Simulation summary

Na$_{2}$YScTe$_{4}$ (P2/m) was studied in PET-MAD-S 1.6+D3(BJ) (machine-learned potential), where its elastic Debye temperature equals 226.5 K.
CaGaH5 (F-43m) was studied in Hartree-Fock, where its theoretical band gap equals 10.13 eV.